Simulation summary

We ran DD-r2SCANH+SOC on monoclinic TlLiCa3O4 (Cm) and found that its theoretical E_g is 4.04 eV.